First-principles data

With rev-vdW-DF2//r²SCAN+rVV10, we obtain for the reaction MoO2Cl2 → MoO2Cl* + Cl* on amorphous HfO2 bearing 6.7 fluorine atoms per square nanometer (1.19 nm² cell) (remark: not checked against measurements; one patch of a glass that a learned potential made; the slab has a lower form) a reaction energy to the adsorbed products, relative to the separated reactants of -1.18 eV.